gaseous TaMe2⁻, triplet, anion of: dimethyltantalum | ωB97X-D3(BJ) (remark: a ground state's spin is unsure) | Ta(center)–C(ligand) distance: 2.184 Å | C–Ta–C angle: 143 °
gaseous TaMeCl⁻, triplet, anion of: chloro(methyl)tantalum | ωB97X-D3(BJ) (remark: a ground state's spin is unsure) | Ta–C interatomic distance: 2.200 Å | Ta–Cl interatomic distance: 2.398 Å | C–Ta–Cl angle: 178 °
gaseous TaMeCl4⁺, doublet, cation of: tetrachloro(methyl)tantalum | ωB97X-D3(BJ) | Ta–C interatomic distance: 2.762 Å | Ta(center)–Cl(ligand) distance: 2.212 Å | θ_min(C–Ta–Cl): 78 ° | largest carbon–tantalum–chlorine bond angle: 180 ° | Cl-Ta-Cl bond angle (min.): 101 ° | largest Cl–Ta–Cl bond angle: 116 °
gaseous Ta(nPr)F4 | PBE0-D3(BJ) | d(Ta-C), centre to ligand: 2.124 Å | smallest Ta-F interatomic distance, central atom to ligand: 1.853 Å | largest Ta-F separation between central Ta and a ligand F: 1.878 Å | IAO atomic charge at the Ta center: 2.08 e | central-atom Ta charge from Bader charge analysis: 3.01 e
gaseous Ta(tBu)Cl4⁻, doublet, anion of: (tert-butyl)tetrachlorotantalum | ωB97X-D3(BJ) | Ta(center)–C(ligand) distance: 2.173 Å | shortest center-to-ligand Ta-Cl distance: 2.345 Å | maximum Ta–Cl distance (central atom to ligand): 2.420 Å | θ_min(C–Ta–Cl): 94 ° | largest carbon–tantalum–chlorine bond angle: 117 ° | Cl-Ta-Cl bond angle (min.): 87 °
gaseous TaMeCl3⁻, triplet, anion of: trichloro(methyl)tantalum | ωB97X-D3(BJ) (remark: a ground state's spin is unsure) | Ta–C interatomic distance: 2.187 Å | Ta(center)–Cl(ligand) distance: 2.394 Å | θ_min(C–Ta–Cl): 105 ° | largest carbon–tantalum–chlorine bond angle: 110 ° | Cl-Ta-Cl bond angle (min.): 111 ° | largest Cl–Ta–Cl bond angle: 115 °
gaseous Ta(iPr)Cl4⁺, doublet, cation of: tetrachloro(isopropyl)tantalum | ωB97X-D3(BJ) | Ta(center)–C(ligand) distance: 2.736 Å | Ta(center)–Cl(ligand) distance: 2.225 Å | θ_min(C–Ta–Cl): 79 ° | largest carbon–tantalum–chlorine bond angle: 177 ° | Cl-Ta-Cl bond angle (min.): 98 ° | largest Cl–Ta–Cl bond angle: 119 °
gaseous Ta(CH2SiMe3)Cl4 | PBE0-D3(BJ) | d(Ta-C), centre to ligand: 2.088 Å | smallest Ta-Cl interatomic distance, central atom to ligand: 2.277 Å | largest Ta-Cl separation between central Ta and a ligand Cl: 2.317 Å | IAO atomic charge at the Ta center: 1.35 e | central-atom Ta charge from Bader charge analysis: 2.54 e